* tetragonal Ge4Ni3Sr2Zn (space group P-4m2): r²SCAN unscreened plasma energy of the conduction electrons 4.71 eV, smallest eigenvalue of the unscreened plasma frequency tensor 3.63 eV, ħω of the lowest plasmon 14.51 eV, plasmonic figure of merit −ε′/ε″ at 633 nm 0.52, total solar absorptance of an opaque surface 40 %, visible light transmission (VLT) through a 10 nm film 44 %
* hexagonal Hg2Y (space group P6/mmm): r²SCAN unscreened plasma energy of the conduction electrons 5.29 eV, smallest eigenvalue of the unscreened plasma frequency tensor 4.50 eV, ħω of the lowest plasmon 6.85 eV, plasmonic figure of merit −ε′/ε″ at 633 nm 0.20, total solar absorptance of an opaque surface 41 %, visible light transmission (VLT) through a 10 nm film 31 %
* tetragonal IrNiSc2 (space group P4/mmm): r²SCAN unscreened plasma energy of the conduction electrons 5.60 eV, smallest eigenvalue of the unscreened plasma frequency tensor 4.92 eV, ħω of the lowest plasmon 13.31 eV, plasmonic figure of merit −ε′/ε″ at 633 nm 0.39, total solar absorptance of an opaque surface 42 %, visible light transmission (VLT) through a 10 nm film 47 %
* cubic AlCoNiZr (space group F-43m): r²SCAN unscreened plasma energy of the conduction electrons 3.25 eV, ħω of the lowest plasmon 15.89 eV, total solar absorptance of an opaque surface 52 %, visible light transmission (VLT) through a 10 nm film 22 %, average interband ε₂ between 800 and 2500 nm 15
* tetragonal CoFeTi6 (space group I4/mmm): r²SCAN unscreened plasma energy of the conduction electrons 3.82 eV, smallest eigenvalue of the unscreened plasma frequency tensor 2.97 eV, ħω of the lowest plasmon 16.44 eV, total solar absorptance of an opaque surface 42 %, visible light transmission (VLT) through a 10 nm film 20 %, hyperbolic window width 0.00 eV
* orthorhombic GeIn5 (space group Cmmm): r²SCAN unscreened plasma energy of the conduction electrons 8.08 eV, smallest eigenvalue of the unscreened plasma frequency tensor 6.05 eV, ħω of the lowest plasmon 11.81 eV, plasmonic figure of merit −ε′/ε″ at 633 nm 1.9, total solar absorptance of an opaque surface 13 %, visible light transmission (VLT) through a 10 nm film 13 %
* Hf12TiAl3 (space group P4/mmm): r²SCAN unscreened plasma energy of the conduction electrons 2.54 eV, smallest eigenvalue of the unscreened plasma frequency tensor 2.15 eV, ħω of the lowest plasmon 17.28 eV, plasmonic figure of merit −ε′/ε″ at 633 nm 0.16, total solar absorptance of an opaque surface 38 %, visible light transmission (VLT) through a 10 nm film 20 %
* CuPt4Se8 (space group F-43m): r²SCAN unscreened plasma energy of the conduction electrons 2.68 eV, ħω of the lowest plasmon 0.70 eV, extent of the optically clear region above the plasmon energy 0.08 eV, total solar absorptance of an opaque surface 58 %, visible light transmission (VLT) through a 10 nm film 26 %, average interband ε₂ between 800 and 2500 nm 5.5
* monoclinic Ta5Ti (space group P21/m): r²SCAN unscreened plasma energy of the conduction electrons 5.22 eV, smallest eigenvalue of the unscreened plasma frequency tensor 5.11 eV, ħω of the lowest plasmon 21.01 eV, plasmonic figure of merit −ε′/ε″ at 633 nm 0.79, total solar absorptance of an opaque surface 32 %, visible light transmission (VLT) through a 10 nm film 46 %
* orthorhombic CuLa2Pt2 (space group Immm): r²SCAN unscreened plasma energy of the conduction electrons 3.78 eV, smallest eigenvalue of the unscreened plasma frequency tensor 3.27 eV, ħω of the lowest plasmon 11.83 eV, total solar absorptance of an opaque surface 46 %, visible light transmission (VLT) through a 10 nm film 30 %, hyperbolic window width 0.00 eV
* tetragonal AuPtY (space group I4mm): r²SCAN unscreened plasma energy of the conduction electrons 4.19 eV, smallest eigenvalue of the unscreened plasma frequency tensor 3.70 eV, ħω of the lowest plasmon 11.41 eV, plasmonic figure of merit −ε′/ε″ at 633 nm 0.17, total solar absorptance of an opaque surface 49 %, visible light transmission (VLT) through a 10 nm film 35 %
* tetragonal Pd4PtSb2 (space group P4/mmm): r²SCAN unscreened plasma energy of the conduction electrons 4.97 eV, smallest eigenvalue of the unscreened plasma frequency tensor 4.92 eV, plasmonic figure of merit −ε′/ε″ at 633 nm 0.24, total solar absorptance of an opaque surface 39 %, visible light transmission (VLT) through a 10 nm film 23 %, hyperbolic window width 0.00 eV